Computed values

| Compound | Space group | System | Theory | Result |
|---|---|---|---|---|
| CrCuTe₂ | P4̄m2 | under uniaxial strain of +1% in the [100] direction | DFT-PBEsol | volume 26 Å³/atom |
| Cr₅B₃ | I4/mcm | under uniaxial strain of -2.4% in the [001] direction | DFT-PBE | mean transverse strain 0.601 % |